DFT results

double perovskite Sr2CdWO6 (No. 14)
functional: r²SCAN+rVV10
ΔEf: -2.69 eV atom⁻¹

AlIrO3 (No. 194), (10-13) surface plane
functional: r2SCAN
specific surface energy: 2.41 J m-2

CuHgZnAlTe4 (No. 82), H_i defect
functional: r²SCAN+rVV10, against HSE06's band edges
ionization energy of the deepest defect level, measured from the nearer band edge: 0.75 eV
donor ionization energy ΔED from the conduction band edge: 0.86 eV
energy of the defect's acceptor level (E_VBM = 0): 0.75 eV

CsB4O6 (No. 148)
functional: r²SCAN, Reuss's bound at 300 K
BR (300 K, r2SCAN): 33.1 GPa

YZrRe3Os (P63mc), (0001) surface
functional: r2SCAN
specific surface energy: 2.56 J m-2

Lu2C (No. 166)
functional: r²SCAN+D4
mean atomic volume: 20.4 Å³ per atom

TlIn(BO3)2 (No. 148)
functional: r²SCAN+rVV10
conduction-band effective mass: 0.48 mₑ

Sc2TiN3 (No. 12)
functional: RPBE
adsorption energy of atomic oxygen at the GGA-RPBE level: 0.03 eV

Ca2HfZrO6 (No. 14)
functional: G0W0 with spin-orbit coupling
calculated bandgap energy: 6.52 eV

Li4HgCdSn2S8 (No. 6)
functional: r²SCAN+rVV10
shear modulus μ: 16 GPa
modulus of elasticity: 42 GPa

Sc4ZrN5 (No. 65), (100) surface plane
functional: r2SCAN
work function Φ: 2.38 eV

CaO (P4/mmm)
functional: HSE06
calculated bandgap energy: 4.14 eV
observed: CaO (NaCl type, Fm-3m): band gap = 7.0 eV (approximate value)

Pb2TeO6 (P312)
functional: r²SCAN+rVV10
shear modulus μ: 37 GPa
modulus of elasticity: 98 GPa

half-Heusler NbCoSb, (210) surface plane
functional: r2SCAN
specific surface energy: 1.34 J m-2

SrRh2O4 (Pnma)
functional: r2SCAN
calculated bandgap energy: 0.96 eV

GdAlO3 perovskite (No. 62)
functional: HSE06
net magnetic moment μ: 0.00 Bohr magnetons per atom

ordered W0.5Mo0.5B4 (No. 187)
functional: r2SCAN
net magnetic moment μ: 0.00 Bohr magnetons per atom

CoNiAlSi2 (No. 156)
functional: r2SCAN
compression modulus: 183 GPa

W4Te11SeO48 (No. 2), (001) surface plane
functional: r2SCAN
remark: may be polar
specific surface energy: 1.30 J m-2

Al2TeSe2 (No. 9)
functional: r²SCAN+rVV10
density: 4.20 g/cc
ΔE vs. competing phases: 48 meV atom⁻¹
cohesive energy Ec: 3.88 eV atom⁻¹

Li6Al7O14 (No. 148)
functional: r2SCAN
remark: the magnetic order is undecided
largest atomic magnetic moment: 0.10 Bohr magnetons
saturation magnetisation μ_0M_s: 0.05 T
absolute spin polarisation at the Fermi level: 76 %
energy of the lowest non-ferromagnetic order relative to the ferromagnetic state: 2.9 meV per magnetic atom

IrOsSbTeS2 (Pca21), (100) surface
functional: r²SCAN+rVV10
specific surface energy: 1.47 J m-2

Rb15Ag8Tb8CuCl48 (No. 160)
functional: r²SCAN+rVV10
ΔEf: -2.10 eV atom⁻¹

Nb3Co2Au3 (P4mm)
functional: r2SCAN
shear modulus μ: 60 GPa
modulus of elasticity: 162 GPa

Pt2SiP6 (No. 14), (101) surface plane
functional: r2SCAN
specific surface energy: 1.19 J m-2

ScTiSb (No. 62)
functional: r²SCAN+rVV10
compression modulus: 96 GPa

CuP15 (No. 2), (001) surface plane
functional: r2SCAN
ionization potential: 5.62 eV

Y2AlSi (Amm2)
functional: r2SCAN
net magnetic moment μ: 0.00 Bohr magnetons per atom

MgGaP12ON21 (No. 11)
functional: r²SCAN+rVV10
shear modulus μ: 118 GPa
modulus of elasticity: 284 GPa

RbFe12Co14Ga4 (P3m1)
functional: r²SCAN, for its lowest face
surface energy γ: 0.41 J m-2
Φ: 1.84 eV

CaLaAl2Si2 (No. 187)
functional: r2SCAN
average formation energy E_f for a vacancy set: 1.28 eV

CsSb2O4(PO4) (No. 12)
functional: DD-r²SCANH with spin-orbit coupling
calculated bandgap energy: 6.26 eV